## the reaction Ru(CH3)Cp(CO)2(g) + 2 H2(g) → Ru(s) + 3 C2H4(g) + 2 CO(g)
ωB97M(2) with measured sublimation enthalpies results
remark: the same calculation in ωB97M-V missed its lab check
ΔH(298 K) of reaction: 1.82 eV

## IrH(PF3)4(g) + 1/8 (CH3)3CNH2(g) → Ir(s) + 4 PF3(g) + 1/2 CH4(g) + 1/8 NH3(g)
ωB97M-V with measured sublimation enthalpies results
remark: this method missed its lab check
ΔH(298 K) of reaction: 2.07 eV

## overall ALD reaction MoO2Cl2(g) + 3 HCOOH(g) → Mo(s) + 3 CO2(g) + 2 HCl(g) + 2 H2O(g)
CCSD(T) with measured sublimation enthalpies results
ΔH(298 K) of reaction: -1.09 eV

## the reaction Rh(MeCp)(chd)(g) + 5/4 HCHO(g) → Rh(s) + 2 C6H6(g) + 5/4 CO(g) + 11/4 H2(g), chd: 1,3-cyclohexadiene
ωB97M(2) with measured sublimation enthalpies results
remark: the same calculation in ωB97M-V missed its lab check
ΔH(298 K) of reaction: -0.07 eV

## the reaction RhCp(CO)2(g) + 2 Al(CH3)3(g) → RhAl(s) + AlCp(g) + 2/3 CH2CHCCH(g) + 2 CO(g) + H2(g) + 10/3 CH4(g)
ωB97M(2) with measured sublimation enthalpies and rev-vdW-DF2's formation energy of the solid results
remark: the same calculation in ωB97M-V missed its lab check
ΔH(298 K) of reaction: 0.25 eV

## reaction 3 Rh(Me-amd)(CO)2(g) + 4/3 Si3H8(g) → Rh3Si4(s) + 3/2 CH3CHNCH3(g) + 3/2 CH3NCCH2(g) + 3 HCN(g) + 6 CO(g) + 25/3 H2(g), Me-amd: N,N'-dimethylacetamidinate
ωB97M(2) with measured sublimation enthalpies and rev-vdW-DF2's formation energy of the solid results
remark: the same calculation in ωB97M-V missed its lab check
ΔH(298 K) of reaction: 2.34 eV

## reaction 2 PtCl2(CO)2(g) + 2 SiH2I2(g) → Pt2Si(s) + SiCl4(g) + 4 CO(g) + 2 H2(g) + 2 I2(g)
CCSD(T) with measured sublimation enthalpies and rev-vdW-DF2's formation energy of the solid results
ΔH(298 K) of reaction: -2.08 eV

## reaction Co(CO)4(g) + SiH3CH3(g) → CoSi(s) + 4 CO(g) + 3/2 H2(g) + CH3(g)
ωB97M-V with measured sublimation enthalpies and rev-vdW-DF2's formation energy of the solid results
remark: this method missed its lab check
ΔH(298 K) of reaction: 0.81 eV

## reaction of gaseous MoCl5 with 13/2 SiH2I2(g) to give solid MoSi2, 5/4 SiCl4(g), 13/4 SiI4(g) and 13/2 H2(g)
ωB97M-V with measured sublimation enthalpies and rev-vdW-DF2's formation energy of the solid results
remark: this method missed its lab check
ΔH(298 K) of reaction: -6.66 eV

## the reaction Nb(CH3O)5(g) + 8 SiH2I2(g) → NbSi2(s) + 5 SiI3OCH3(g) + SiH3I(g) + 13/2 H2(g)
CCSD(T) with measured sublimation enthalpies and rev-vdW-DF2's formation energy of the solid results
ΔH(298 K) of reaction: -4.51 eV

## reaction Ta(N(CH3)2)5(g) + 4 [Al(CH3)2Cl]2(g) + 2 H2(g) → Al3Ta(s) + Al(CH3)3(g) + 4 Al(CH3)Cl2(g) + 5 CH3NCH2(g) + 9 CH4(g)
ωB97M(2) with measured sublimation enthalpies and rev-vdW-DF2's formation energy of the solid results
remark: the same calculation in ωB97M-V missed its lab check
ΔH(298 K) of reaction: 6.24 eV

## the reaction Al(CH3CH(CH2)CH3)3(g) + Ti(N(CH3)2)3Cp(g) → TiAl(s) + 5 CH3C(CH2)CH3(g) + 3 HCN(g) + 7/2 H2(g)
ωB97M(2) with measured sublimation enthalpies and rev-vdW-DF2's formation energy of the solid results
remark: the same calculation in ωB97M-V missed its lab check
ΔH(298 K) of reaction: 6.51 eV

## reaction 7 Al(CH3CH(CH2)CH3)3(g) + TiCl4(g) → Al3Ti(s) + 4 Al(CH3CH(CH2)CH3)2Cl(g) + 13 CH3C(CH2)CH3(g) + 13/2 H2(g)
ωB97M(2) with measured sublimation enthalpies and rev-vdW-DF2's formation energy of the solid results
remark: the same calculation in ωB97M-V missed its lab check
ΔH(298 K) of reaction: 6.51 eV

## reaction Ir(EtCp)(cod)(g) + AlCl3(g) + 6 H2(g) → IrAl(s) + 15/2 C2H4(g) + 3 HCl(g), cod: 1,5-cyclooctadiene
ωB97M-V with measured sublimation enthalpies and rev-vdW-DF2's formation energy of the solid results
remark: this method missed its lab check
ΔH(298 K) of reaction: 3.74 eV

## the reaction TaBr5(g) + 9 SiH2I2(g) → TaSi2(s) + 9/2 SiI4(g) + 5/2 SiBr2(g) + 9 H2(g)
ωB97M(2) with measured sublimation enthalpies and rev-vdW-DF2's formation energy of the solid results
remark: the same calculation in ωB97M-V missed its lab check
ΔH(298 K) of reaction: 1.98 eV

## reaction 3 Ir(acac)(CO)2(g) + 5/2 Si2H6(g) → Ir3Si5(s) + 3 CH3C(O)CHCCH2(g) + 3/2 CO2(g) + 9/2 CO(g) + 15/2 H2(g) + 3/2 H2O(g), acac: acetylacetonate
CCSD(T) with measured sublimation enthalpies and rev-vdW-DF2's formation energy of the solid results
ΔH(298 K) of reaction: 0.20 eV

## the reaction Ni(CH2CHCH2)2(g) + SiH3CH3(g) → NiSi(s) + 7/2 C2H2(g) + 9/2 H2(g)
ωB97M(2) with measured sublimation enthalpies and rev-vdW-DF2's formation energy of the solid results
remark: the same calculation in ωB97M-V missed its lab check
ΔH(298 K) of reaction: 7.08 eV

## reaction W((CH3)3CN)2(N(CH3)2)2(g) + 5 SiH2Cl2(g) → WSi2(s) + 2 CH3C(CH2)CH3(g) + 2 CH3NCH2(g) + 3 SiCl2(g) + 2 H2(g) + 4 HCl(g) + 2 NH3(g)
ωB97M(2) with measured sublimation enthalpies and rev-vdW-DF2's formation energy of the solid results
remark: the same calculation in ωB97M-V missed its lab check
ΔH(298 K) of reaction: 9.18 eV

## reaction Cu(hfac)2(g) + 4 AlH3(N(CH3)3)(g) → CuAl2(s) + 2 AlH2(hfac)(g) + 4 N(CH3)3(g) + 4 H2(g), hfac: hexafluoroacetylacetonate
ωB97M-V with measured sublimation enthalpies and rev-vdW-DF2's formation energy of the solid results
remark: this method missed its lab check
ΔH(298 K) of reaction: -2.87 eV

## reaction Ni(tmeda)Cl2(g) + 2 Al(C2H5)3(g) → Ni(s) + 2 Al(C2H5)2Cl(g) + tmeda(g) + C2H4(g) + C2H6(g), tmeda: tetramethylethylenediamine
CCSD(T) with measured sublimation enthalpies results
ΔH(298 K) of reaction: -0.88 eV